crystal; symmetry; case; functional; remark; result
NiEuGe3; I4mm; -; PBEsol+U; -; "electronic density of states near the Fermi level (within about 0.2 eV) 0.322 states/eV per atom; spin polarization ratio near the Fermi energy 1.86 %; maximum site-projected spin moment 6.704 Bohr magnetons"
BaGe2; P-3m1; -; DFT (LDA); -; electronic density of states near the Fermi level (within about 0.2 eV) 0.141 states/eV per atom
Ga5N4As; Imm2; on the lattice of Al5N4As; DFT (LDA); -; electronic density of states near the Fermi level (within about 0.2 eV) 0.080 states/eV per atom
Ir2CuSn; Fm-3m; -; MS0; -; "electronic density of states near the Fermi level (within about 0.2 eV) 0.334 states/eV per atom; mean Fermi speed 6.929 10⁵ m/s"
AlPt2; Fm-3m; -; DFT-PBEsol; -; "electronic density of states near the Fermi level (within about 0.2 eV) 0.323 states/eV per atom; mean Fermi speed 9.660 10⁵ m/s; G_Hill 58.88 GPa; isotropic Young's modulus in the Voigt–Reuss–Hill (VRH) scheme 160.2 GPa; c11 293.0 GPa; c12 140.7 GPa"
AlZr2Mg2; I4/mmm; -; DFT-PBEsol; -; electronic density of states near the Fermi level (within about 0.2 eV) 0.603 states/eV per atom
SrMgCu2Si2; P-3m1; on the lattice of SrMgPt2Si2; TM; doubtful: the cell isn't fully relaxed; electronic density of states near the Fermi level (within about 0.2 eV) 0.418 states/eV per atom
TaMoS3Te; P3m1; +2% biaxial strain in the (0001) plane; rVV10; doubtful: two programs disagree under rVV10; electronic density of states near the Fermi level (within about 0.2 eV) 0.488 states/eV per atom